Computed values

- Ni2Si (space group Pnma), Cl trapped at a vacancy of Ni, the lowest of the inequivalent Ni sites, Cl next to 8 Ni, one Si atom moved from its own site to a site of Ni: r²SCAN shortest Cl-Ni interatomic distance 2.15 Å, off-center displacement of Cl from the vacancy at the nearest ideal Si site 0.29 Å